Simulation summary

MgSi₄C₄O in P3m1 was studied in HSE06 hybrid DFT, where its bulk modulus in HSE06 equals 212 GPa, its shear modulus in HSE06 equals 176 GPa and its Young's modulus in HSE06 equals 413 GPa.

Al₃CrO₆ in R3 was studied in HSE06 hybrid DFT, where its bulk modulus in HSE06 equals 253 GPa, its shear modulus in HSE06 equals 153 GPa and its Young's modulus in HSE06 equals 382 GPa.